DFT results

1. Sr29Sm2O32 in I4/mmm, #139: r²SCAN E_f -3.01 eV/atom